Formula & Space group & Case & Theory & Remark & Result \\
\hline
amorphous Al2O3 with 7.2 OH per nm² & - & reaction O-[C4H12NSi]* + MoCp2H2 → O-MoH(C5H5)2* + [C4H12NSi]H (MoCp2H2 = bis(cyclopentadienyl)dihydridomolybdenum) at a full inhibitor layer of bis(dimethylamino)dimethylsilane (bound by SiMe2(NMe2)2 + H* → SiC4H12N* + C2H7N; 1.8 per nm²), 1.11 nm² cell, gas at 10 Pa & transition-state theory on r²SCAN+rVV10 & not checked against measurements; from a constrained structure, not a true saddle; one patch of a glass that a learned potential made; the slab has a lower form; the true top may be higher; with estimated vibrations & log10 of the prefactor of the reaction from the adsorbed state in s⁻¹ at 250 °C 12.3; log k (base 10, k in s⁻¹) for the surface reaction from the adsorbed state at 250 °C -15.0 \\
rhombohedral Zr$_{3}$Al$_{4}$C$_{6}$ (zirconium aluminum carbide) & #166 & r2SCAN structure & r2SCAN & - & ballistic conductance per unit area across the (0001) plane 0.0733 ×10¹⁵ S/m²; ballistic conductance per unit area across the (10-10) plane 0.243 ×10¹⁵ S/m²; ballistic conductance per unit area across the (11-20) plane 0.248 ×10¹⁵ S/m²; ballistic conductance per unit area across the (10-11) plane 0.243 ×10¹⁵ S/m² \\
5-layer stack of H-MoTe2 in AbA CaC AbA CaC AbA stacking & - & sites lettered from the bottom, anions in capitals & HSE06 on r²SCAN+rVV10 geometries & not checked against measurements & calculated bandgap 1.3 eV \\
gaseous GeCl4(NMe3) & - & name: tetrachloro(trimethylamine)germanium & ωB97X-D3(BJ) & - & zero-point energy 3.567 eV \\
cubic rhodium (Rh) & #225 & Be_Rh at the ISF on the (111) plane & r2SCAN & this method missed its lab check & change in fault energy per 1% of sites, estimated for a dilute random solid solution -13.0 mJ/m² \\
aqueous [Co(O2)(H2O)5]⁺ & - & octahedral, quintet, ligand bound by 1 O; ligand, in any protonation state: peroxide & B3LYP-D4/C-PCM with no outer waters & a ligand is largely a radical, so the oxidation state is only formal & Co–O bond distance to the ligand 2.087 Å; min. Co–water bond length 2.114 Å; longest Co–water bond distance 2.140 Å \\
gaseous SiEt3Cl & - & name: chlorotriethylsilane & ωB97X-D3(BJ) & - & Si Hirshfeld charge 0.37 e; charge per ethyl group (Hirshfeld) -0.07 e; Cl Hirshfeld charge -0.17 e \\
gas-phase reaction CH3CH2OH + cyclo[CH2SiH2CH2SiH2] → CH3CH2OSiH2CH2SiH2CH3 & - & second reactant: a molecular model of a carbosilane ring of two Si; surface modeled: a low-k organosilicate & ωB97X-D3(BJ) & - & interatomic distance of the former H–O bond in the product 3.92 Å; MBO(H···O) for the cleaved bond in the product 0.00; d(H–C) of the new bond in the product 1.10 Å; Mayer bond order (MBO) of the newly formed H–C bond in the product 0.93; d(Si–O) of the new bond in the product 1.65 Å; Mayer bond order (MBO) of the newly formed Si–O bond in the product 1.10 \\
Si(100)-(2×1), with one F on each dimer atom & - & etch step F(g) → F (on its neighbour Si), with the surface's Si-Si parted (the first reaction of F• near the Si-Si back bond of (*Si)2(*SiF)SiF), 1.18 nm² cell & RPBE//r²SCAN+rVV10 & not checked against measurements & E(product) − E(separated reactants) -3.03 eV \\
gas-phase proton-transfer reaction SiHCl$_{3}$ + N$_{2}$H$_{4}$ → SiCl$_{3}$NHNH$_{2}$ + H$_{2}$ & - & - & r²SCAN-D4//ωB97X-D3(BJ) & the same calculation in ωB97M-V missed its lab check on activation energies & ΔH‡ (298 K, singlet path, vs. separated reactants) 113.8 kJ mol⁻¹ \\
amorphous HfO$_{2}$ with 6.7 OH per 100 Å² of surface & - & reaction O-[C5H13O2Si]* + Hf(OtBu)4 → O-Hf(OtBu)3* + [C5H13O2Si]OtBu* (Hf(OtBu)4 = tetrakis(tert-butoxo)hafnium) at a full inhibitor layer of trimethoxy(propyl)silane (bound by Si(nPr)(OMe)3 + H* → SiC5H13O2* + CH4O; 2.5 per nm²), 1.19 nm² cell & HSE06-D3(BJ)//r²SCAN+rVV10 & not checked against measurements; one patch of a glass that a learned potential made; other bonds change too & ΔE$_{rxn}$ (separated reactants → adsorbed products) 1.45 eV \\
reaction cod* → cyclo[CH2CH2CHCHCH2CHCHCH]* + H* on Al-terminated θ-CuAl2(001) & - & cod: 1,5-cyclooctadiene & r²SCAN+rVV10//rev-vdW-DF2 & the same calculation in rev-vdW-DF2 missed its lab check & forward activation barrier from the adsorbed reactant 1.43 eV; TS energy vs. gas-phase reactant -0.04 eV \\
In-substituted m-phase HfO$_{2}$ (P21/c) with an In cation fraction of 12.5% and a compensating O-vacancy fraction of 3.12% & - & stress-free, one quasi-random Hf28In4O62 cell & r²SCAN+rVV10 & - & mean static dielectric constant at fixed strain 16.6; lowest principal clamped static permittivity ε^S 14.3; intermediate principal static dielectric constant at constant strain 16.9; largest eigenvalue of the static dielectric tensor at fixed strain 18.7 \\
Co & P63/mmc & interstitial S at the basal ⟨a⟩ edge dislocation, Burgers vector 1/3⟨11-20⟩, line along ⟨1-100⟩, glide plane (0001), one defect per 8.7 Å of line & RPBE & - & S nearest-neighbour distance at the dislocation core 2.11 Å; net charge of S at the dislocation core from Löwdin population analysis -0.23 e; Hirshfeld moment on the S atom at the dislocation core 0.01 μB; separation between the most favourable binding site and the centre of the dislocation core 2.2 Å; percentage excess in Voronoi volume at its preferred site in the pristine core 4.6 % \\
MoO$_{2}$(NH$_{2}$)Cl$_{2}$ adsorbed on the Mo/N-terminated (001) surface of β-Mo$_{2}$N & - & - & rev-vdW-DF2 & - & q$_{ads}$ (Bader) -1.62 e; ΔΦ$_{ads}$ at an area of 1.08 nm² per adsorbate 1.33 eV; ω$_{max}$ of the adsorbate (harmonic) 3446 1/cm \\
amorphous WO$_{3}$ with 4.1 × 10¹⁴ OH/cm² (model of W native oxide) & - & reaction Hf(NMe2)4 → HfC8H24N4(H2)* (in which the surface's O-H bond parts, with what it took from the surface in brackets; Hf(NMe2)4 = tetrakis(dimethylamido)hafnium) at a full inhibitor layer of (dimethylamino)trimethylsilane (bound by SiMe3(NMe2) + H* → SiC3H9* + C2H7N; 2.7 per nm²), less one molecule per cell,, 1.46 nm² cell & r²SCAN+rVV10 & an unconfirmed saddle; one patch of a glass that a learned potential made & transition-state Bader charge of the reacting O atom -1.16 e \\
gas-phase dissociation BMe(OEt)⁺ → BMe⁺ + OEt & - & - & ωB97M-V//ωB97X-D3(BJ) & not checked against measurements; a structure keeps a stray imaginary mode & ΔE$_{diss}$(0 K) 7.88 eV \\
near-interfacial H_i defect in the a-HfO$_{2}$/single-layer MoS$_{2}$ heterostructure & - & 0.2 Å into the amorphous HfO2 from interface 1, bonded to 1 O at charge +1, bonded to 1 Hf at charge -1 & HSE06+D3(BJ) & one site in one model & net spin magnetic moment in charge state -1 0.00 μB; distance from the H atom to its nearest bonded neighbor, Hf, in the -1 charge state 1.916 Å; IAO atomic charge of H for the defect in charge state -1 -0.37 e \\
a rearranged form of bare β-Ga2O3(010), after adsorbing 5.1 HF per nm² & - & 1.37 nm² cell & r²SCAN+rVV10 & a rebuilt layer, which a real surface needn't reach & back bonds broken per computational cell 14 \\
CH$_{3}$N(ads) → CH$_{3}$(ads) + N(ads) on Si-terminated Mo$_{3}$Si(110) & - & - & harmonic transition-state theory on r²SCAN+rVV10//rev-vdW-DF2 & the same calculation in rev-vdW-DF2 missed its lab check on barriers & log10 of the forward rate constant in s⁻¹ at 200 °C -6.4; log10 of the forward rate constant in s⁻¹ at 300 °C -2.9; log10 of the forward rate constant in s⁻¹ at 400 °C -0.5; common logarithm of the rate constant of the back reaction in s⁻¹ per site, at 300 °C and unit coverages -2.4 \\
Ta & Im-3m & free-standing 1.16 nm thick (100) film, 7 atomic layers & r2SCAN & this method missed its lab check on elements' work functions & work function 3.81 eV \\
the aqueous cleavage of the Si-N bond of Si(CH3)3-NHSiH3 (a cluster model of SiCN) by HF with H3O⁺ & - & 3 further explicit waters, etchant at 1 mol/L, its parts already together, direct path with no adduct & LC-ωPBE-D3(BJ)/SMD//B3LYP-D4 & this method missed its lab check; ωB97M-V's Si-N barriers are far below those from measured etch rates & Gibbs free energy barrier at 25 °C (largest rise from the reactants or any preceding minimum) 30.9 kJ mol⁻¹; per-bond log10 TST rate (rate in s⁻¹) for 1 M preassociated etchant at T = 25 °C 7.4 \\
gas-phase reaction Mn(SiH3)(CO)5 → Mn(CO)5 + SiH3 & - & - & a collision-limit estimate on r²SCAN-D4//PBE0-D3(BJ) & not checked against measurements & log10 of the upper limit to the high-pressure-limit rate constant (s⁻¹) at 200 °C -8.7; log10 of the upper limit to the high-pressure-limit rate constant (s⁻¹) at 300 °C -4.0; log10 of the upper limit to the high-pressure-limit rate constant (s⁻¹) at 400 °C -0.8 \\
gas-phase reaction Al(C2H5)2(acac) → AlH(C2H5)(acac) + C2H4 & - & acac: acetylacetonate & transition-state theory on ωB97M(2)//PBE0-D3(BJ) with Lindemann falloff & the same calculation in ωB97M-V missed its lab check on main-group rates & log10 of the first-order rate constant in s⁻¹ at 300 °C under 100 Pa of N$_{2}$ -8.0 \\